{"formula": "H₂O/GaP(110) adsorption system with a bare substrate", "case": "undissociated, 0.80 molecules/nm²", "xc": "rev-vdW-DF2//r2SCAN+rVV10", "remark": "the same calculation in r2SCAN+rVV10 missed its lab check", "adsorption energy (negative if bound) [eV]": -0.93}